formula, space group, functional, "calculated direct gap Eg,dir [eV]"
Ba2 Ge1 Te4, P21/m, DD-r2SCANH, 1.540